{"formula": "ordered HfS1.5Se0.5", "case": "two-dimensional crystal", "xc": "rev-vdW-DF2", "electron affinity [eV]": 5.22}
{"formula": "wurtzite zinc(II) sulfide(11-20) surface", "case": "7.7 Å thin film", "xc": "PBE", "ionization energy [eV]": 6.22, "observed": "ZnS (phase not stated): ionisation energy = 7.5 eV (photothreshold)"}